{"formula": "SnGe4SSe4", "sg": "R3m", "xc": "PET-OMAD-S (machine-learned potential)", "lowest optical phonon at the zone centre (negative if imaginary) [cm⁻¹]": 43.83}
{"formula": "BaInGe (11-20) surface", "sg": "P3m1", "case": "slab thickness = 11.4 Å", "xc": "mBEEF", "remark": "doubtful: it includes the strain energy of another functional's geometry", "surface energy [J/m2]": 0.5}
{"formula": "Al2S2Te", "sg": "C2/m", "xc": "r²SCAN+D3(BJ)", "density [g/cm³]": 3.438, "mean distance to the nearest neighbour [Å]": 2.341, "lattice constant a [Å]": 21.36, "lattice constant b [Å]": 3.664, "lattice constant c [Å]": 6.087, "β of the conventional cell [°]": 94.65}
{"formula": "Rh2NiZn3", "sg": "P-3m1", "case": "gallium dopant on a zinc site (next to 1 Ni, 7 Rh and 6 Zn), substitution level 1/18", "xc": "HSE", "density of states within about 0.4 eV of the Fermi level [states/eV per atom]": 0.263}
{"formula": "Ti2Te (1 1 0) surface", "sg": "I4/mmm", "case": "slab thickness = 12.3 Å", "xc": "r²SCAN", "work function [eV]": 3.6}
{"formula": "Cr3Co", "sg": "Pm-3n", "xc": "GGA-PBEsol", "volume [Å³/atom]": 11}
{"formula": "LaNi4In6", "sg": "I-42m", "case": "(001) surface, 4.7 Å film", "xc": "GGA-PBEsol", "density of states within about 0.2 eV of the Fermi level [states/eV per atom]": 0.572}
{"formula": "Co2Ag3Cu (11-20) surface", "sg": "P3m1", "case": "slab thickness = 8.1 Å", "xc": "HSE12s", "remark": "doubtful: the cells may be in different spin or electronic states, so their differences needn't come from the stated change", "density of states within about 0.2 eV of the Fermi level [states/eV per atom]": 0.231, "spin polarisation near the Fermi level [%]": -5.03, "largest spin moment on one atom [μB]": 2.568}
{"formula": "KMnTe2 (1 0 0) surface", "sg": "I-4m2", "case": "slab thickness = 4.3 Å", "xc": "r²SCAN", "work function [eV]": 5.0}
{"formula": "In2Sn (1 1 0) surface", "sg": "C2/m", "case": "slab thickness = 8.4 Å", "xc": "MS-B86bl", "remark": "doubtful: it includes the strain energy of another functional's geometry", "surface energy [J/m2]": 0.3}
{"formula": "Sb2SeTe2", "case": "neutral Te-on-Se antisite in a sheet, 20-atom cell", "xc": "rVV10", "remark": "doubtful", "electron affinity [eV]": 4.7}
{"formula": "Ba5Au2O8", "sg": "I4/mmm", "case": "Co substituting for Au, 1 in 4", "xc": "GGA-PBEsol", "net spin moment of the cell [μB]": 2, "largest spin moment on one atom [μB]": 1.522}
{"formula": "Zn8S5Te3", "sg": "Cm", "case": "Al substituting for Zn (site 6 of 8), 6.25% Al", "xc": "HSE", "calculated widest gap near the Fermi level [eV]": 1.633, "calculated gap between filled and empty levels [eV]": 0.000}
{"formula": "ZrTi3C2", "sg": "P-3m1", "xc": "GGA-PBEsol", "density of states within about 0.4 eV of the Fermi level [states/eV per atom]": 0.858}
{"formula": "Cu4Al (1 0 1) surface", "sg": "I4/m", "case": "slab thickness = 9.2 Å", "xc": "EAM (force field)", "surface energy [J/m2]": 1.7}
{"formula": "B1 MgSe", "case": "tin dopant on a selenium site, substitution level 1/27", "xc": "LC-ωPBE", "remark": "doubtful", "calculated widest gap near the Fermi level [eV]": 4.880, "calculated gap between filled and empty levels [eV]": 4.880, "experiment": "undoped MgSe (zincblende, F-43m): band gap 4.0 eV"}